First-principles data

Si(100)-(2×1), with one OH and one H on each dimer, and every OH on the same side of the row, etch step (*Si)2(*SiH)Si(OH) + H2O(g) + H2O(g) → (*Si)2Si(OH)2 + *SiH2 + H2O(g) (H2O breaking the Si-Si dimer bond, with a second H2O as the proton's relay), 1.18 nm² cell | transition-state theory on ωB97M-V//r2SCAN+rVV10 with a CCSD(T) cluster correction (remark: r2SCAN+rVV10 missed its lab check on barriers; a higher saddle may lie on the way) | log10 of the rate constant (s⁻¹) from the adsorbed state at 25 °C: -17.5 | log10 of the rate constant (s⁻¹) from the adsorbed state at 250 °C: -4.9 | log10 of the rate constant (s⁻¹) from the adsorbed state at 600 °C: 1.7
amorphous SiO2 with 4.1 OH groups per square nanometer, reaction O-H* + O-MoOCl3* → (O)2MoOCl2* + HCl (later ligand exchange; following O-H* + MoOCl4 → O-MoOCl3* + HCl; the grafted Mo is bonded to one O and one OH of the surface), lateral cell area of 1.45 nm² | transition-state theory on r2SCAN+rVV10 (remark: this method missed its lab check on barriers; one patch of a glass that a learned potential made) | decadic logarithm of the kinetic constant for passing over the barrier, k in s⁻¹, at 100 °C: -1.2 | decadic logarithm of the kinetic constant for passing over the barrier, k in s⁻¹, at 200 °C: 1.7 | decadic logarithm of the kinetic constant for passing over the barrier, k in s⁻¹, at 300 °C: 3.6 | decadic logarithm of the kinetic constant for passing over the barrier, k in s⁻¹, at 400 °C: 4.9
amorphous Si3N4 surface terminated with 4.3 NH2 and 4.3 NH per nm², etch step (*N)3Si(NH2) + HF(g) + NH3(g) → (*N)3SiF + NH3(g) + NH3(g) (HF replacing NH2, with NH3 as the proton's relay), Si site with initial Si-N bond lengths of 1.72, 1.75, 1.77 and 1.77 Å, cleavage of the 1.72 Å bond, 1.16 nm² surface cell | transition-state theory on RPBE//r2SCAN+rVV10 (remark: r2SCAN+rVV10 missed its lab check on barriers; a lower adsorbed state, with the proton already passed, may exist; a proton is already shared or passed in the adsorbed state; its edge-sharing tetrahedra may be unusually reactive; one patch of a glass that a learned potential made; one site of one small amorphous model; the surface is metastable, as it has a lower form) | log10 of the rate constant in s⁻¹ for reaction from the adsorbed state at 25 °C: -8.0 | log10 of the rate constant in s⁻¹ for reaction from the adsorbed state at 250 °C: 0.7 | log10 of the rate constant in s⁻¹ for reaction from the adsorbed state at 600 °C: 5.4
hydroxylated bixbyite In2O3(111) with 3.4 bridging OH/nm², reaction O-InMe2* + H2O → O-InMe(OH)* + CH4 (co-reactant's ligand exchange; following O-H* + InMe3 → O-InMe2* + CH4; the grafted In is bonded to one O and one OH of the surface), lateral cell area of 1.78 nm² | transition-state theory on HSE06-D3(BJ)//r2SCAN+rVV10 (remark: r2SCAN+rVV10 missed its lab check on barriers; a higher saddle may lie on the way; the barrier may be largely the molecule's release from another site) | log10 of the rate constant in s⁻¹ from the adsorbed state at 400 °C: 2.2